Simulation summary

transition-state theory on r2SCAN+rVV10 gives the reaction O-H* + MoO2Cl2 → O-MoO2Cl* + HCl at a full inhibitor layer of chlorotrimethylsilane (bound by SiMe3Cl + H* → SiC3H9* + HCl; 2.7 per nm²) on OH-terminated amorphous Al2O3 (7.2 OH nm⁻²) (1.11 nm² supercell, gas pressure 10 Pa) (remark: not checked against measurements; one patch of a glass that a learned potential made; the slab has a lower form; with estimated vibrations) a log10 of the site-normalised net rate (s⁻¹) at 250 °C, parallel reactions not considered of -2.2, a log10 of the site-normalised net rate (s⁻¹) at 400 °C, parallel reactions not considered of -2.0 and a log10 of the site-normalised net rate (s⁻¹) at 550 °C, parallel reactions not considered of -1.8.
transition-state theory on rev-vdW-DF2//r2SCAN+rVV10 predicts that the reaction O-H* + Mo(NtBu)2(NMe2)2 → O-Mo(NtBu)(NHtBu)(NMe2)2* (Mo(NtBu)2(NMe2)2 = bis(tert-butylimido)bis(dimethylamido)molybdenum) on hydroxylated m-ZrO2(-111), bridging OH coverage 4.5 nm⁻² (1.33 nm² supercell, gas pressure 10 Pa) (remark: this method missed its lab check on sticking probabilities; includes a rearrangement of the surface; the product can fall back, so it assumes a further step that takes 1 s; the product is barely a minimum) has a log10 of the site-normalised net rate (s⁻¹) at 150 °C, parallel reactions not considered of -5.7, a log10 of the site-normalised net rate (s⁻¹) at 250 °C, parallel reactions not considered of -8.6, a log10 of the site-normalised net rate (s⁻¹) at 350 °C, parallel reactions not considered of -10.6 and a log10 of the site-normalised net rate (s⁻¹) at 450 °C, parallel reactions not considered of -12.1.
transition-state theory on r2SCAN+rVV10 predicts that the reaction HfCp(NMe2)3 → Hf(C5H5)(NMe2)2* + NMe2* (HfCp(NMe2)3 = (cyclopentadienyl)tris(dimethylamido)hafnium) on pristine Mo(110) (1.12 nm² supercell, gas pressure 10 Pa) (remark: this method missed its lab check on sticking probabilities; crowded by its periodic images; with estimated vibrations) has a log10 of the site-normalised net rate (s⁻¹) at 150 °C, parallel reactions not considered of 4.1, a log10 of the site-normalised net rate (s⁻¹) at 250 °C, parallel reactions not considered of 4.1, a log10 of the site-normalised net rate (s⁻¹) at 350 °C, parallel reactions not considered of 3.9 and a log10 of the site-normalised net rate (s⁻¹) at 450 °C, parallel reactions not considered of 3.6.
transition-state theory on rev-vdW-DF2//r2SCAN+rVV10 gives the reaction aniline → C6H6N* + H* (by C-H scission, on the surface's metal atoms) on Ru(0001) + (2×2)-O_hcp at θ = 1/4 (1.01 nm² supercell, gas pressure 10 Pa) (remark: this method missed its lab check on sticking probabilities; assumes that the H is carried off) a log10 of the site-normalised net rate (s⁻¹) at 150 °C, parallel reactions not considered of 1.6, a log10 of the site-normalised net rate (s⁻¹) at 250 °C, parallel reactions not considered of 3.4, a log10 of the site-normalised net rate (s⁻¹) at 350 °C, parallel reactions not considered of 3.1 and a log10 of the site-normalised net rate (s⁻¹) at 450 °C, parallel reactions not considered of 2.6.
transition-state theory on r2SCAN+rVV10 gives the reaction Ru(C6H6)(chd) → Ru(chd)* + C6H6* (Ru(C6H6)(chd) = (benzene)(1,3-cyclohexadiene)ruthenium) at a full inhibitor layer of aniline (bound by aniline → C6H6N* + ½ H2; 4.5 per nm²), less one molecule per cell, on clean TiN(100) (1.78 nm² supercell, gas pressure 10 Pa) (remark: not checked against measurements; a by-product's leaving isn't counted; from a constrained structure, not a true saddle; its electronic state is in doubt; with estimated vibrations) a log10 of the site-normalised net rate (s⁻¹) at 150 °C, parallel reactions not considered of -31.7, a log10 of the site-normalised net rate (s⁻¹) at 250 °C, parallel reactions not considered of -25.8 and a log10 of the site-normalised net rate (s⁻¹) at 350 °C, parallel reactions not considered of -21.8.
transition-state theory on HSE06-D3(BJ)//r2SCAN+rVV10 predicts that the reaction C5H7O2* + H* → Hacac at a full inhibitor layer of acetylacetone (enol) (bound by Hacac + OH* → C5H7O2* + H2O; 3.1 per nm²) on amorphous Ta2O5 with 4.7 OH per nm² (1.27 nm² cell) (remark: r2SCAN+rVV10 missed its lab check on layers' densities and losses; a higher saddle may lie on the way; one patch of a glass that a learned potential made; other bonds change too; the loss may only thin the layer; the slab has a lower form) has a log10 of the site-normalised net rate (s⁻¹) at 150 °C, parallel reactions not considered of 0.2, a log10 of the site-normalised net rate (s⁻¹) at 250 °C, parallel reactions not considered of 2.7, a log10 of the site-normalised net rate (s⁻¹) at 350 °C, parallel reactions not considered of 4.5 and a log10 of the site-normalised net rate (s⁻¹) at 450 °C, parallel reactions not considered of 5.8.
transition-state theory on rev-vdW-DF2//r2SCAN+rVV10 predicts that the reaction O-H* + AlMe2(OiPr) → O-AlMe(OiPr)* + CH4 (AlMe2(OiPr) = isopropoxodimethylaluminium) at a full inhibitor layer of bis(dimethylamino)dimethylsilane (bound by SiMe2(NMe2)2 + H* → SiC4H12N* + C2H7N; 2.1 per nm²), less one molecule per cell, on OH-terminated amorphous SiO2 (4.1 OH nm⁻²) (1.45 nm² supercell, gas pressure 10 Pa) (remark: not checked against measurements; one patch of a glass that a learned potential made; the reference layer relaxed to a lower form; the slab has a lower form; with estimated vibrations) has a log10 of the site-normalised net rate (s⁻¹) at 150 °C, parallel reactions not considered of -2.2, a log10 of the site-normalised net rate (s⁻¹) at 250 °C, parallel reactions not considered of -1.5 and a log10 of the site-normalised net rate (s⁻¹) at 350 °C, parallel reactions not considered of -1.9.
transition-state theory on r2SCAN+rVV10 gives the reaction PhCOOH → C7H5O2* + H* (by C-H scission; PhCOOH = benzoic acid) on pristine W(110) (1.13 nm² supercell, gas pressure 10 Pa) (remark: this method missed its lab check on sticking probabilities; assumes that the H is carried off; with estimated vibrations) a log10 of the site-normalised net rate (s⁻¹) at 150 °C, parallel reactions not considered of 2.6, a log10 of the site-normalised net rate (s⁻¹) at 250 °C, parallel reactions not considered of 4.1, a log10 of the site-normalised net rate (s⁻¹) at 350 °C, parallel reactions not considered of 4.3 and a log10 of the site-normalised net rate (s⁻¹) at 450 °C, parallel reactions not considered of 4.2.
transition-state theory on HSE06-D3(BJ)//r2SCAN+rVV10 predicts that the reaction [C6H5N]H* + Ti(NMe2)4 → [C6H5N]Ti(NMe2)3* + HNMe2 (Ti(NMe2)4 = tetrakis(dimethylamido)titanium) at a full inhibitor layer of aniline (bound by aniline + OH* → C6H6N* + H2O; 2.7 per nm²) on amorphous TiO2 with 4.1 OH per nm² (1.46 nm² cell, gas at 10 Pa) (remark: not checked against measurements; one patch of a glass that a learned potential made; with estimated vibrations) has a log10 of the site-normalised net rate (s⁻¹) at 150 °C, parallel reactions not considered of -7.7, a log10 of the site-normalised net rate (s⁻¹) at 250 °C, parallel reactions not considered of -7.4 and a log10 of the site-normalised net rate (s⁻¹) at 350 °C, parallel reactions not considered of -7.3.
transition-state theory on rev-vdW-DF2//r2SCAN+rVV10 predicts that the reaction [C5H4N]* + Ru(dmbd)(CO)3 → [C5H4N]Ru(dmbd)(CO)2* + CO (Ru(dmbd)(CO)3 = tricarbonyl(2,3-dimethylbutadiene)ruthenium) at a full inhibitor layer of pyridine (bound by pyridine → C5H4N* + ½ H2; 4.7 per nm²) on pristine Cu(111) (1.48 nm² supercell, gas pressure 10 Pa) (remark: not checked against measurements; from a constrained structure, not a true saddle; the final products' energy is unknown; with estimated vibrations) has a log10 of the site-normalised net rate (s⁻¹) at 150 °C, parallel reactions not considered of -34.0, a log10 of the site-normalised net rate (s⁻¹) at 250 °C, parallel reactions not considered of -28.2 and a log10 of the site-normalised net rate (s⁻¹) at 350 °C, parallel reactions not considered of -24.2.
transition-state theory on HSE06-D3(BJ)//r2SCAN+rVV10 gives the reaction Ge-H* + AsH3 → Ge-AsH2* + H2 on Si0.5Ge0.5(100)-(2×1), with one H on each dimer atom (1.22 nm² cell, gas at 10 Pa) (remark: r2SCAN+rVV10 missed its lab check on sticking probabilities; one random arrangement of the alloy; with estimated vibrations) a log10 of the site-normalised net rate (s⁻¹) at 150 °C, parallel reactions not considered of -17.8, a log10 of the site-normalised net rate (s⁻¹) at 250 °C, parallel reactions not considered of -14.1, a log10 of the site-normalised net rate (s⁻¹) at 350 °C, parallel reactions not considered of -11.5 and a log10 of the site-normalised net rate (s⁻¹) at 450 °C, parallel reactions not considered of -9.6.
transition-state theory on HSE06-D3(BJ)//r2SCAN+rVV10 gives the reaction O-H* + MoO2Cl2 → O-MoO2Cl* + HCl at a full inhibitor layer of aniline (bound by aniline + OH* → C6H6N* + H2O; 4.2 per nm²), less one molecule per cell, on amorphous HfO2 with 6.7 OH per nm² (1.19 nm² cell, gas at 10 Pa) (remark: not checked against measurements; a higher saddle may lie on the way; one patch of a glass that a learned potential made; with estimated vibrations) a log10 of the site-normalised net rate (s⁻¹) at 250 °C, parallel reactions not considered of -0.9, a log10 of the site-normalised net rate (s⁻¹) at 400 °C, parallel reactions not considered of -1.0 and a log10 of the site-normalised net rate (s⁻¹) at 550 °C, parallel reactions not considered of -1.0.
transition-state theory on optB88-vdW//r2SCAN+rVV10 predicts that the reaction C4H9S* + H2O → BuSH + OH* at a full inhibitor layer of butanethiol (bound by BuSH → C4H9S* + ½ H2; 6.1 per nm²) on bare Co(0001) (1.47 nm² cell, gas at 10 Pa) (remark: r2SCAN+rVV10 missed its lab check on layers' densities and losses; a higher saddle may lie on the way) has a log10 of the site-normalised net rate (s⁻¹) at 150 °C, parallel reactions not considered of -19.7, a log10 of the site-normalised net rate (s⁻¹) at 250 °C, parallel reactions not considered of -14.6, a log10 of the site-normalised net rate (s⁻¹) at 350 °C, parallel reactions not considered of -11.2 and a log10 of the site-normalised net rate (s⁻¹) at 450 °C, parallel reactions not considered of -8.8.
transition-state theory on rev-vdW-DF2//r2SCAN+rVV10 predicts that the reaction Ru(dmbd)(CO)3 → Ru(dmbd)(CO)2* + CO* (Ru(dmbd)(CO)3 = tricarbonyl(2,3-dimethylbutadiene)ruthenium) on pristine C54-TiSi2(001) (1.57 nm² supercell, gas pressure 10 Pa) (remark: this method missed its lab check on sticking probabilities; other bonds change too; the product can fall back, so it assumes a further step that takes 1 s; the slab has a lower form) has a log10 of the site-normalised net rate (s⁻¹) at 150 °C, parallel reactions not considered of -0.1, a log10 of the site-normalised net rate (s⁻¹) at 250 °C, parallel reactions not considered of -0.3, a log10 of the site-normalised net rate (s⁻¹) at 350 °C, parallel reactions not considered of -0.4 and a log10 of the site-normalised net rate (s⁻¹) at 450 °C, parallel reactions not considered of -0.4.
transition-state theory on HSE06-D3(BJ)//r2SCAN+rVV10 predicts that the reaction O-H* + HfCl4 → O-HfCl3* + HCl on a-Si2N2O with NH2, OH and NH surface densities of 1.7, 3.4 and 3.4 nm⁻² (1.18 nm² supercell, gas pressure 10 Pa) (remark: r2SCAN+rVV10 missed its lab check on sticking probabilities; includes a surface proton's move; its edge-sharing tetrahedra may be unusually reactive; one patch of a glass that a learned potential made; the adsorbed by-product has given its proton to another atom; the saddle may be that of another motion; the slab has a lower form) has a log10 of the site-normalised net rate (s⁻¹) at 150 °C, parallel reactions not considered of -0.3, a log10 of the site-normalised net rate (s⁻¹) at 250 °C, parallel reactions not considered of 2.7, a log10 of the site-normalised net rate (s⁻¹) at 350 °C, parallel reactions not considered of 3.9 and a log10 of the site-normalised net rate (s⁻¹) at 450 °C, parallel reactions not considered of 4.0.
transition-state theory on rev-vdW-DF2//r2SCAN+rVV10 gives the reaction O-H* + Ru(tmm)(CO)3 → O-Ru(CO)3(tmm·H)* (Ru(tmm)(CO)3 = tricarbonyl(trimethylenemethane)ruthenium) at a full inhibitor layer of aniline (bound by aniline + OH* → C6H6N* + H2O; 4.2 per nm²), less one molecule per cell, on Cu2O(100) with 5.6×10¹⁴ cm⁻² bridging OH (copper native oxide model) (1.43 nm² supercell, gas pressure 10 Pa) (remark: not checked against measurements; from a constrained structure, not a true saddle; the product can fall back, so it assumes a further step that takes 1 s; with estimated vibrations) a log10 of the site-normalised net rate (s⁻¹) at 150 °C, parallel reactions not considered of -23.2, a log10 of the site-normalised net rate (s⁻¹) at 250 °C, parallel reactions not considered of -21.4 and a log10 of the site-normalised net rate (s⁻¹) at 350 °C, parallel reactions not considered of -20.2.
transition-state theory on rev-vdW-DF2//r2SCAN+rVV10 predicts that the reaction N-H* + Hf(NEtMe)4 → N-Hf(NEtMe)3* + HNEtMe (Hf(NEtMe)4 = tetrakis(ethylmethylamido)hafnium) at a full inhibitor layer of acetic acid (bound by AcOH + NH2* → C2H3O2* + NH3; 4.3 per nm²), less one molecule per cell, on non-crystalline Si3N4 with 4.3 surface NH2 and 4.3 surface NH per square nanometer (1.16 nm² supercell, gas pressure 10 Pa) (remark: not checked against measurements; crowded by its periodic images; its edge-sharing tetrahedra may be unusually reactive; one patch of a glass that a learned potential made; the slab has a lower form; with estimated vibrations) has a log10 of the site-normalised net rate (s⁻¹) at 150 °C, parallel reactions not considered of -9.9, a log10 of the site-normalised net rate (s⁻¹) at 250 °C, parallel reactions not considered of -8.9 and a log10 of the site-normalised net rate (s⁻¹) at 350 °C, parallel reactions not considered of -8.2.